Simulation summary

When the V_N–C_N pair in β-silicon nitride (charge +1, spin 1/2, on the N site with 3 Si at a mean 1.74 Å and the N site with 3 Si at a mean 1.74 Å, about C1 symmetry, nucleus: N with 3 Si at 1.73 to 1.75 Å, 3.09 Å from the atom with the most spin) is calculated with HSE06 hybrid DFT (remark: this charge is never the stable one), the a_iso(¹⁴N) is 3.02 MHz, the ¹⁴N anisotropic hyperfine constant b (A∥ = a + 2b) is 1.43 MHz, the quadrupolar coupling constant CQ for nitrogen-14 is -2.14 MHz, the asymmetry parameter η is 0.06, the Voronoi spin population of the atom is 0.026 electrons and the PAW-sphere s spin population of the atom is 0.001 electrons.